1. Ge₂Sb₄STe₇ (Cm, #8): HISS+SOC computed ε(lowest unoccupied) − ε(highest occupied) 0.118 eV